Calculated properties

| compound | symmetry | system | functional | ionization potential [eV] |
|---|---|---|---|---|
| O3 Si1 V1(110) surface | C2/c, no. 15 | top layer O, then V, from the bulk band edges | hybrid DFT (HSE06) | 4.84 |
| Be1 Cu2 Ge1 Te4(110) surface | I-4, no. 82 | top layer CuBeTe2, then CuGeTe2, from the bulk band edges | hybrid DFT (HSE06) | 5.71 |
| CrGeWO6 | P42nm | (110) surface, ending in 3 O over Cr2Ge2W2O6, from the bulk band edges | r²SCAN+U | 6.91 |
| SrAl4O7 | Pmn21 | (210) surface, ending in O over Al, from the bulk band edges | DFT (r2SCAN) | 9.11 |
| S1 Sr4 Te3(121) surface | P2/c, no. 13 | top layer Sr, then Sr2Te3S, from the bulk band edges | r²SCAN+rVV10 | 4.59 |
| half-Heusler HfIrSb | F-43m | (331) surface, ending in Hf over Ir, from the bulk band edges | hybrid DFT (HSE06) | 3.89 |
| Ruddlesden–Popper Sr3Ti2O7(110) surface | I4/mmm, no. 139 | top layer a half-occupied layer of O, then Sr3Ti2O3, from the bulk band edges | DFT (r2SCAN) | 6.03 |
| C4H8K2N4NiO10 | P21/c | (001) surface, ending in H (out of H2ON) over HO, half a plane of O, half a plane of O, N, K, HON (out of H2ON) and C, from the bulk band edges | hybrid DFT (HSE06) | 5.95 |